Simulation summary

According to r²SCAN-D4//ωB97X-D3(BJ), gaseous MoCp(CO)2 (name: dicarbonyl(cyclopentadienyl)molybdenum) has a vertical ionization energy of 7.20 eV.

At the ωB97M-V//ωB97X-D3(BJ) level, gaseous AlCpMe2 (name: (cyclopentadienyl)dimethylaluminium) (remark: not checked against measurements) shows a vertical ionization energy of 8.18 eV and an adiabatic ionisation energy of 7.99 eV.

According to B2GP-PLYP-D3(BJ)//ωB97X-D3(BJ), gaseous TiH4 (name: titanium tetrahydride) (remark: not checked against measurements; spin-contaminated) has a vertical ionization energy of 11.49 eV.

According to r²SCAN-D4//ωB97X-D3(BJ), gaseous Co(CO)2(NO)(N2) (name: dicarbonyl(dinitrogen)(nitrosyl)cobalt) has a vertical ionization energy of 8.39 eV.